ZrS in P4/nmm by DFT-PBEsol → density of states within about 0.2 eV of the Fermi level 0.589 states/eV per atom, mean Fermi velocity 5.719 10⁵ m/s, Drude plasma energy (mean over directions) 6.394 eV, Drude plasma energy (in the basal plane) 7.438 eV, Drude plasma energy (along c) 3.462 eV, resistivity times mean free path, ρλ (mean over directions) 8.395 10⁻¹⁶ Ω m²